First-principles data

With r²SCAN shifted to the HSE06 gap, we obtain for RbO<sub>3</sub> [P2<sub>1</sub>/c, no. 14] a direct absorption onset at α = 1 μm⁻¹ of 3.38 eV, a calculated absorption onset relative to the band gap of 0.11 eV, a direct absorption onset at α = 10 μm⁻¹ of 3.42 eV, an α<sub>dir</sub>(589 nm) of 0.00 per μm and an ideal solar cell efficiency for a 0.5 μm thick absorber with direct absorption only of 0.8 %.
With r²SCAN+rVV10 shifted to the HSE06 gap, we obtain for BaLaO<sub>2</sub>Cl [P4mm, no. 99] a direct absorption onset at α = 1 μm⁻¹ of 4.90 eV, a calculated absorption onset relative to the band gap of 0.31 eV, a direct absorption onset at α = 10 μm⁻¹ of 5.76 eV, an α<sub>dir</sub>(589 nm) of 0.00 per μm and an ideal solar cell efficiency for a 0.5 μm thick absorber with direct absorption only of 0.0 %.
Calculations on VO(PO4) [P4/n] with r²SCAN+rVV10 shifted to the HSE06 gap yield a direct absorption onset at α = 1 μm⁻¹ of 3.40 eV, a calculated absorption onset relative to the band gap of 0.30 eV, a direct absorption onset at α = 10 μm⁻¹ of 3.62 eV, an α<sub>dir</sub>(589 nm) of 0.00 per μm and an ideal solar cell efficiency for a 0.5 μm thick absorber with direct absorption only of 1.6 %.
With r²SCAN+rVV10 shifted to the HSE06 gap, we obtain for gibbsite (Al(OH)<sub>3</sub>) a direct absorption onset at α = 1 μm⁻¹ of 7.37 eV, a calculated absorption onset relative to the band gap of 0.05 eV, a direct absorption onset at α = 10 μm⁻¹ of 8.09 eV, an α<sub>dir</sub>(589 nm) of 0.00 per μm and an ideal solar cell efficiency for a 0.5 μm thick absorber with direct absorption only of 0.0 %.
With r²SCAN+U shifted to the HSE06 gap, we obtain for Cs<sub>2</sub>Co(SO<sub>4</sub>)<sub>2</sub>·6H<sub>2</sub>O [P2<sub>1</sub>/c, no. 14] a direct absorption onset at α = 1 μm⁻¹ of 6.88 eV, a calculated absorption onset relative to the band gap of 1.75 eV, a direct absorption onset at α = 10 μm⁻¹ of 8.61 eV, an α<sub>dir</sub>(589 nm) of 0.00 per μm and an ideal solar cell efficiency for a 0.5 μm thick absorber with direct absorption only of 0.0 %.
With r²SCAN+rVV10 shifted to the HSE06 gap, we obtain for Cs<sub>2</sub>BeGeSe<sub>4</sub> [Fddd, no. 70] a direct absorption onset at α = 1 μm⁻¹ of 3.21 eV, a calculated absorption onset relative to the band gap of 0.32 eV, a direct absorption onset at α = 10 μm⁻¹ of 3.83 eV, an α<sub>dir</sub>(589 nm) of 0.00 per μm and an ideal solar cell efficiency for a 0.5 μm thick absorber with direct absorption only of 2.6 %.
Calculations on C<sub>8</sub>H<sub>7</sub>NO<sub>2</sub>S [P2<sub>1</sub>/c, no. 14] with r²SCAN+rVV10 shifted to the HSE06 gap yield a direct absorption onset at α = 1 μm⁻¹ of 4.42 eV, a calculated absorption onset relative to the band gap of 0.00 eV, a direct absorption onset at α = 10 μm⁻¹ of 4.53 eV, an α<sub>dir</sub>(589 nm) of 0.00 per μm and an ideal solar cell efficiency for a 0.5 μm thick absorber with direct absorption only of 0.0 %.
With r²SCAN shifted to the HSE06 gap, we obtain for CsYCr<sub>2</sub>O<sub>8</sub> [P-3m1, no. 164] a direct absorption onset at α = 1 μm⁻¹ of 4.16 eV, a calculated absorption onset relative to the band gap of 0.16 eV, a direct absorption onset at α = 10 μm⁻¹ of 4.24 eV, an α<sub>dir</sub>(589 nm) of 0.00 per μm and an ideal solar cell efficiency for a 0.5 μm thick absorber with direct absorption only of 0.0 %.
With r²SCAN+rVV10 shifted to the HSE06 gap, we obtain for Na2LaInCl6 [R3] a direct absorption onset at α = 1 μm⁻¹ of 4.59 eV, a calculated absorption onset relative to the band gap of 0.01 eV, a direct absorption onset at α = 10 μm⁻¹ of 4.72 eV, an α<sub>dir</sub>(589 nm) of 0.00 per μm and an ideal solar cell efficiency for a 0.5 μm thick absorber with direct absorption only of 0.0 %.
Calculations on PtC<sub>4</sub>O<sub>2</sub>N<sub>2</sub>H<sub>10</sub>Cl<sub>2</sub> [P-1, no. 2] with r²SCAN+rVV10 shifted to the HSE06 gap yield a direct absorption onset at α = 1 μm⁻¹ of 4.60 eV, a calculated absorption onset relative to the band gap of 0.32 eV, a direct absorption onset at α = 10 μm⁻¹ of 5.11 eV, an α<sub>dir</sub>(589 nm) of 0.00 per μm and an ideal solar cell efficiency for a 0.5 μm thick absorber with direct absorption only of 0.0 %.
Calculations on BaV<sub>3</sub>O<sub>8</sub> [P2<sub>1</sub>/m, no. 11] with r²SCAN+U shifted to the HSE06 gap yield a direct absorption onset at α = 1 μm⁻¹ of 3.07 eV, a calculated absorption onset relative to the band gap of 0.02 eV, a direct absorption onset at α = 10 μm⁻¹ of 3.30 eV, an α<sub>dir</sub>(589 nm) of 0.00 per μm and an ideal solar cell efficiency for a 0.5 μm thick absorber with direct absorption only of 3.7 %.
Calculations on Ac<sub>2</sub>UO<sub>6</sub> [Immm, no. 71] with r²SCAN shifted to the HSE06 gap yield a direct absorption onset at α = 1 μm⁻¹ of 3.42 eV, a calculated absorption onset relative to the band gap of 0.31 eV, a direct absorption onset at α = 10 μm⁻¹ of 3.83 eV, an α<sub>dir</sub>(589 nm) of 0.00 per μm and an ideal solar cell efficiency for a 0.5 μm thick absorber with direct absorption only of 1.6 %.